With MGGAC, we obtain for HgSnSe (mercury tin selenide) in P4/nmm (remark: doubtful) a refractive index n (λ = 589 nm) of 3.976 and an Im(ñ) at 589 nm of 3.281. With PBEsol+DMFT, we obtain for CrAlF6 (chromium aluminum fluoride) in Fm-3m (constrained to the MoAlF6 lattice) a highest long-lived on-site d-electron moment in the paramagnetic (PM) phase of 2.963 Bohr magnetons and a max. d-shell μ_inst of 3.036 Bohr magnetons. Calculations on Ga2SnSi3O11 in P1 with r2SCAN+D3(BJ) yield an average volume per atom of 13.5 Å^3/atom. With r2SCAN meta-GGA, we obtain for VPbO2 (vanadium lead oxide) in R-3m (ferromagnetic alignment) a magnetic moment per atom of 0.44 Bohr magnetons per atom. Calculations on Ca2AlSbO6 in Fm-3m with MS2 (remark: doubtful: it includes the strain energy of another functional's geometry) yield a heat of formation of -2.57 eV atom⁻¹. Calculations on Mn8Sn intermetallic in I4/mmm (+2% strain along [001], no Poisson relaxation) with HSE06 hybrid DFT yield an electronic DOS in a window of about ±0.2 eV centered on the Fermi energy of 0.487 states/eV per atom, a strain energy of 5.159 meV atom⁻¹ and a stress along the uniaxial loading direction (positive for tension) of 7.032 GPa. Calculations on Sr2Rh4NiBi3 intermetallic in P-4m2 with MACE-MPA-0 (machine-learned potential) yield a bulk elastic modulus of 74 GPa. Calculations on Pt2Pb3Se3Te2 in R-3m with PET-OMat-S (machine-learned potential) yield a heat of formation of -0.21 eV atom⁻¹. Calculations on AuCu2In2 in I4mm with GGA-PBEsol yield an average volume per atom of 17.4 Å^3/atom. With r2SCAN+rVV10, we obtain for CrMoP2 in P-6m2 (P-6m2 order with 6% unlike pairs) (remark: doubtful: it includes the strain energy of another functional's geometry) a heat of formation of -0.53 eV atom⁻¹. Calculations on Fe7Co intermetallic in R-3m with GGA-PBEsol yield a calculated energy band gap of 0.00 eV. Calculations on ZnSnSSe in P63mc (biaxially strained by +0.5% in the (0001) plane) with revM11 yield a calculated minimum direct energy gap of 5.341 eV. Calculations on InGa6Sb7 (indium gallium antimonide) in R3 with HISS yield a calculated energy band gap of 0.95 eV. With HSE06 hybrid DFT, we obtain for BaSiSb2O8 in C2/m a heat of formation of -1.91 eV atom⁻¹. With AM05, we obtain for Cd2SnO4 (cadmium tin oxide) in Fddd a calculated minimum direct energy gap of 0.648 eV. With DFT-LDA, we obtain for Au2InGaTe4 (gold indium gallium telluride) in I-42m (remark: doubtful: it includes the strain energy of another functional's geometry) a heat of formation of -0.17 eV atom⁻¹. With MACE-MPA-0 (machine-learned potential), we obtain for CoNiPt6 intermetallic in I4/mmm a bulk elastic modulus of 253 GPa. With r2SCAN meta-GGA, we obtain for MnPd4CuGa2 intermetallic in P4/mmm (remark: doubtful: it includes the strain energy of another functional's geometry) a heat of formation of -0.53 eV atom⁻¹. Calculations on MnCo3Al2 intermetallic in P-3m1 (uniaxially strained by +1.5% along [0001]) with GGA-PBEsol yield a mean transverse normal strain of -0.282 %. Calculations on Ta7VC4 in Pm with r2SCAN meta-GGA yield a density of 14.04 g/cm3, a nearest-neighbor distance averaged over all atoms of 2.141 Å, a lattice parameter a of 4.894 Å, a unit-cell edge length b of 3.050 Å, a lattice parameter c of 10.82 Å and a conventional-cell β of 90.18 degrees. With HSE06 hybrid DFT, we obtain for Al7AsSb6 in I-4m2 a bulk elastic modulus of 58 GPa. Calculations on ordered In0.6Ga0.4N in I-4m2 with HSE06 hybrid DFT yield a calculated energy band gap of 1.11 eV. With GGA-PBEsol, we obtain for Mo5Fe3 intermetallic in Cmmm a heat of formation of 0.15 eV atom⁻¹. Calculations on C5H13Cl3N2Zn in P21 (at 8 GPa) with rVV10 yield a conduction-band effective mass of 1.46 m0.